According to r2SCANh, As8Ba8CrF8Zn7 (space group I-4m2) has a theoretical density of 5.70 g/cm³ and an E_compound − E_competing phases of 8 meV/atom.

At the r²SCAN level, BiCd2AlO6 (space group P21/c) shows a theoretical density of 8.02 g/cm³, an E_compound − E_competing phases of 40 meV/atom and an atomization energy per atom of 4.14 eV/atom.

According to r2SCAN+D4, Al2Te3 (space group R-3m) has a theoretical density of 5.28 g/cm³, an E_compound − E_competing phases of 110 meV/atom and a total density of states (TDOS) at E_F of 0.16 per eV per atom. In the lab, Al2Te3 (hexagonal, P63mc) shows a density of 4.5 g/cm³.

According to r2SCAN+rVV10, BaO3Sc (space group Pm-3m) has a theoretical density of 5.30 g/cm³, an E_compound − E_competing phases of 98 meV/atom, an atomization energy per atom of 6.12 eV/atom and a total density of states (TDOS) at E_F of 0.68 per eV per atom.

At the r²SCAN level, C3Hf2V2 (space group C2/m) shows a theoretical density of 9.73 g/cm³, an E_compound − E_competing phases of 25 meV/atom, an atomization energy per atom of 7.26 eV/atom and a total density of states (TDOS) at E_F of 0.37 per eV per atom.

According to r²SCAN, MnGa2 (space group P4/mmm) has a theoretical density of 6.60 g/cm³, an E_compound − E_competing phases of 19 meV/atom, an atomization energy per atom of 3.13 eV/atom and a total density of states (TDOS) at E_F of 0.50 per eV per atom.

At the r²SCAN level, IrMnY (space group Imma) shows a theoretical density of 10.35 g/cm³, an E_compound − E_competing phases of -13 meV/atom, an atomization energy per atom of 5.49 eV/atom and a total density of states (TDOS) at E_F of 0.62 per eV per atom.

According to r²SCAN, Hf3SbN (space group Cmcm) has a theoretical density of 12.76 g/cm³, an E_compound − E_competing phases of 28 meV/atom, an atomization energy per atom of 6.35 eV/atom and a total density of states (TDOS) at E_F of 0.28 per eV per atom.

According to r²SCAN, CLu2Mn2Si2 (space group C2/m) has a theoretical density of 8.10 g/cm³, an E_compound − E_competing phases of -35 meV/atom, an atomization energy per atom of 5.22 eV/atom and a total density of states (TDOS) at E_F of 0.43 per eV per atom.

According to r²SCAN, La2AgIn8 (space group P4/mmm) has a theoretical density of 7.49 g/cm³, an E_compound − E_competing phases of 6 meV/atom, an atomization energy per atom of 3.17 eV/atom and a total density of states (TDOS) at E_F of 0.42 per eV per atom.

According to r2SCAN+rVV10, La2Mg2Sb3 (space group C2/m) has a theoretical density of 5.54 g/cm³, an E_compound − E_competing phases of 50 meV/atom, an atomization energy per atom of 3.92 eV/atom and a total density of states (TDOS) at E_F of 0.59 per eV per atom.

At the r²SCAN level, In36TcTe18Se17 (space group P3m1) shows a theoretical density of 5.49 g/cm³, an E_compound − E_competing phases of 65 meV/atom and an atomization energy per atom of 2.95 eV/atom.

According to r²SCAN, Cu2In2MgS5 (space group I-42d) has a theoretical density of 4.20 g/cm³, an E_compound − E_competing phases of 12 meV/atom and an atomization energy per atom of 3.73 eV/atom.

At the r2SCAN+rVV10 level, CKO3Tl (space group P-3m1) shows a theoretical density of 5.26 g/cm³, an E_compound − E_competing phases of 8 meV/atom and an atomization energy per atom of 4.83 eV/atom.

According to r²SCAN, Pt5AgAs (space group P4/mmm) has a theoretical density of 16.99 g/cm³, an E_compound − E_competing phases of 46 meV/atom, an atomization energy per atom of 4.99 eV/atom and a total density of states (TDOS) at E_F of 0.65 per eV per atom.

At the r2SCAN+rVV10 level, B2Te3 (space group Imm2) shows a theoretical density of 5.99 g/cm³, an atomization energy per atom of 3.73 eV/atom and a total density of states (TDOS) at E_F of 0.088 per eV per atom.

According to r²SCAN, CsRh2As2 (space group I4/mmm) has a theoretical density of 6.76 g/cm³, an E_compound − E_competing phases of -142 meV/atom, an atomization energy per atom of 4.19 eV/atom and a total density of states (TDOS) at E_F of 0.29 per eV per atom.

At the r²SCAN level, Cu6Pt5 (space group R-3m) shows a theoretical density of 15.22 g/cm³, an E_compound − E_competing phases of 16 meV/atom, an atomization energy per atom of 4.87 eV/atom and a total density of states (TDOS) at E_F of 0.37 per eV per atom.

At the r²SCAN level, PRuV (space group Pnma) (ISPIN = 1) shows a theoretical density of 7.85 g/cm³, an atomization energy per atom of 5.52 eV/atom and a total density of states (TDOS) at E_F of 0.371 per eV per atom.

According to r2SCAN+rVV10, C2Na2O4 (space group P21/c) has a theoretical density of 2.45 g/cm³, an E_compound − E_competing phases of 23 meV/atom and an atomization energy per atom of 5.31 eV/atom.

At the r2SCAN+rVV10 level, BHfRh3 (space group Pm-3m) shows a theoretical density of 12.13 g/cm³, an E_compound − E_competing phases of 51 meV/atom, an atomization energy per atom of 6.90 eV/atom and a total density of states (TDOS) at E_F of 0.02 per eV per atom.

According to PBEsol, BaTh31 (space group Pm-3m) has a theoretical density of 12.46 g/cm³, an E_compound − E_competing phases of 44 meV/atom and a total density of states (TDOS) at E_F of 1.26 per eV per atom.

According to r²SCAN, MoZn5 (space group Immm) has a theoretical density of 8.20 g/cm³, an E_compound − E_competing phases of 50 meV/atom, an atomization energy per atom of 2.17 eV/atom and a total density of states (TDOS) at E_F of 0.37 per eV per atom.

At the HSEsol level, As16Ba7CdS32 (space group P1) shows a theoretical density of 3.77 g/cm³ and an E_compound − E_competing phases of 66 meV/atom.

At the r²SCAN level, CrB-type BNi shows a theoretical density of 7.30 g/cm³, an E_compound − E_competing phases of 2 meV/atom, an atomization energy per atom of 5.64 eV/atom and a total density of states (TDOS) at E_F of 0.26 per eV per atom. When it is measured, the density is 7.13 g/cm³ (CrB type).

According to r2SCAN+rVV10, AsNSr2Zn (space group P4/mmm) has a theoretical density of 5.10 g/cm³, an E_compound − E_competing phases of 155 meV/atom, an atomization energy per atom of 3.55 eV/atom and a total density of states (TDOS) at E_F of 0.15 per eV per atom.

At the r2SCAN+rVV10 level, AsSc3Te3 (space group Pm-3m) shows a theoretical density of 5.31 g/cm³, an E_compound − E_competing phases of 138 meV/atom, an atomization energy per atom of 4.67 eV/atom and a total density of states (TDOS) at E_F of 0.20 per eV per atom.

According to r2SCAN+rVV10, CdAlSbS (space group Pca21) has a theoretical density of 4.56 g/cm³, an E_compound − E_competing phases of 47 meV/atom and an atomization energy per atom of 3.27 eV/atom.

According to r2SCAN+U, LTT La2NiO4 has a theoretical density of 6.95 g/cm³ and an E_compound − E_competing phases of 10 meV/atom. In the lab, La2NiO4 (Fmmm) shows a density of 7.02 g/cm³ (powder, 298 K, from literature cell parameters, X-ray density).

At the r²SCAN level, HgPt2S3 (space group P-3m1) shows a theoretical density of 9.80 g/cm³, an E_compound − E_competing phases of -1 meV/atom, an atomization energy per atom of 3.89 eV/atom and a total density of states (TDOS) at E_F of 0.10 per eV per atom.

At the r2SCAN+rVV10 level, monoclinic Cu2S3Si shows a theoretical density of 4.05 g/cm³, an E_compound − E_competing phases of 3 meV/atom and an atomization energy per atom of 4.27 eV/atom. When Cu2S3Si (Cc) is measured, the density is 3.63 g/cm³ (low-temperature).

At the r2SCAN+rVV10 level, Ga3InO6 (space group P-1) shows a theoretical density of 6.19 g/cm³, an E_compound − E_competing phases of 16 meV/atom and an atomization energy per atom of 4.96 eV/atom.